- a free-standing (100) film of 6 cation layers cut from antipolar orthorhombic (Pbca) ZrO2, indexed on a 10.1 × 5.3 × 5.1 Å cell, with 2 NH3 taken up on each face per 27 Å² cell: HSE06 on r2SCAN+rVV10 geometries (remark: this method missed its lab check; sensitive to the arrangement of H; the k-mesh can miss a band edge) ionisation energy (from the bulk band edge, mean of both faces) 5.33 eV
- free-standing Hf0.5Zr0.5O2 slab (parent phase: tetragonal P42/nmc, orientation: (110), cation layers: 5), indexed with a = 3.6 Å, b = 3.6 Å, c = 5.2 Å, alternating Hf/Zr layers, no adsorbates: HSE06 on r2SCAN+rVV10 geometries (remark: not checked against measurements; the film left that phase as it relaxed, and what it became depends on the search; the k-mesh can miss a band edge) ionisation energy (face with the higher vacuum level) 8.18 eV, ionisation energy (face with the lower vacuum level) 8.09 eV, electron affinity (face with the higher vacuum level) 3.03 eV, electron affinity (face with the lower vacuum level) 2.95 eV, calculated band gap (counting any surface states) 5.15 eV
- unsupported 3-cation-layer HfO2 (111) slab cleaved from the monoclinic P21/c phase, relaxed in-plane lattice parameters, as-cut surface areas, clean surfaces: one-shot HSE06 on r2SCAN+rVV10 orbitals and geometries (remark: this method missed its lab check; the k-mesh can miss a band edge) ionisation energy (from the bulk band edge, mean of both faces) 8.10 eV